Calculated properties

Calculations on the bond-breaking step that turns adsorbed CHCCHCC into adsorbed CCCHCC plus hydrogen adatom on Al/Rh-terminated RhAl(110) with rev-vdW-DF2 (remark: not checked against measurements) yield a reaction energy with each species adsorbed separately of 0.28 eV.
With HSE06-D3(BJ)//r2SCAN+rVV10, we obtain for the reaction Mo(CO)6 → Mo(CO)5* + CO at a full inhibitor layer of methanesulfonic acid (bound by MeSO3H + OH* → CH3SO3* + H2O; 3.6 per nm²) on a-Al₂O₃ with a surface OH coverage of 7.2 per nm² (1.11 nm² of surface per supercell) (remark: not checked against measurements; one patch of a glass that a learned potential made; the slab has a lower form) an adsorbed-product state energy with respect to the isolated reactants of 1.64 eV and a ΔE, separated reactants → separated products of 1.80 eV.
With r2SCAN+rVV10, we obtain for the reaction [C8H17O3P]H* + RuO4 → [C8H17O3P]ORuO2(OH)* at a full inhibitor layer of octylphosphonic acid (bound by OctPO3H2 + NH2* → PC8H18O3* + NH3; 4.3 per nm²), less one molecule per cell, on a-Si₃N₄ with 4.3 NH₂/nm² and 4.3 NH/nm² (1.16 nm² of surface per supercell) (remark: not checked against measurements; its edge-sharing tetrahedra may be unusually reactive; one patch of a glass that a learned potential made; the reference layer relaxed to a lower form; the slab has a lower form) an adsorbed-product state energy with respect to the isolated reactants of -1.30 eV.
Calculations on cleavage of fluorine from surface-bound SiFI, with SiI and F both staying adsorbed, on tetragonal MoSi₂(112) terminated by silicon with optB88-vdW//rev-vdW-DF2 (remark: not checked against measurements; the surface itself rearranges) yield a reaction energy with each species adsorbed separately of -0.22 eV.
Calculations on the etch step (*Si)SiH3 + H(g) → *Si• + SiH4(g) (H• breaking the last Si-Si back bond) on Si(111) surface with each topmost Si atom bonded to one H atom (simulation box with 1.15 nm² in-plane area) with r2SCAN+rVV10 (remark: not checked against measurements) yield an E(separated products) − E(separated reactants) of -0.98 eV, a reaction energy from separated reactants to adsorbed products of -1.16 eV and a desorption energy of the gas-phase product of 0.18 eV.
Calculations on the reaction CH3CH(CH3)NC(CH2)NCH(CH3)CH3* → CH3CH(CH3)NCCH2* + CH3CH(CH3)N* on Si-terminated NiSi2(111) with RPBE//rev-vdW-DF2 (remark: not checked against measurements) yield a reaction energy with each species adsorbed separately of 0.39 eV.
With RPBE//rev-vdW-DF2, we obtain for the decomposition of surface-bound cyclopentadienyl into an adsorbed CCHCHCHCH ring and one hydrogen adatom on the silicon-terminated (110) face of Mo₃Si (remark: not checked against measurements) a reaction energy with each species adsorbed separately of 0.26 eV.
With RPBE//r2SCAN+rVV10, we obtain for the etch step *MoCl + *Cl → MoCl2(g) (the Mo is an adatom, and takes Cl from the terrace) on Mo(110) with its terrace covered by 0.9 Cl per nm² (periodic surface cell, 1.12 nm² in area) (remark: not checked against measurements; the initial surface has a lower form) a reaction energy, final state the adsorbed product in its most stable form found of -0.42 eV.
Calculations on the reaction Ga-O + H2 → Ga-H + H-O of one molecule with one Ga-O bond in amorphous phase of InGaZnO₄ (minimum over the sampled bonds of this type) with rev-vdW-DF2 on r2SCAN+rVV10 geometries (remark: the same calculation in r2SCAN+rVV10 missed its lab check on reaction energies; a learned potential made the glass; the search is unsure in glasses with a metal; reducing the cations instead may be far more favourable) yield a ΔrE relative to the infinitely separated molecule and glass, negative if exoergic of -0.01 eV.
Calculations on the dissociation step *WO(C₂H₄)Cl₃ → *WOCl₃ + *C₂H₄ on the (110) facet of W with rev-vdW-DF2 (remark: this method puts whole depositions too far uphill; a bond is so stretched that an adsorbate may be little more than its pieces) yield a reaction energy with each species adsorbed separately of -0.96 eV.
Calculations on the surface step CoCl₂* + SiCl₃* → CoCl* + SiCl₄* on the Co/Si-terminated (100) face of CoSi with optB88-vdW//rev-vdW-DF2 (remark: this method puts whole depositions too far uphill) yield a reaction energy with each species adsorbed separately of 1.63 eV.
With rev-vdW-DF2, we obtain for CH₂NH₂* dissociation into CHNH₂* and H* on the Si-terminated C49-TiSi₂(021) surface (a < c < b) (remark: not checked against measurements) a reaction energy with each species adsorbed separately of 0.47 eV.